Simulation summary

At the r2SCAN molecular dynamics level, the recoil ejection of ZnF from the surface of wurtzite-phase ZnO (10-10), bare prior to replacing O with 2 F (0.7 per square nanometre) (outward-normal kick to the whole ZnF group incl. shared ligands, 2 Zn-O, 1 Zn-F and 1 F-Zn bonds to the surface, Zn 1.36 Å below the highest atom, 1.34 nm² cell, 0 K) (remark: not checked against measurements) shows an estimated outward kinetic energy of the ejected ZnF after a recoil of 8.314 eV of 0.48 eV and an estimated outward kinetic energy of the ejected ZnF after a recoil of 9.067 eV of 1.29 eV.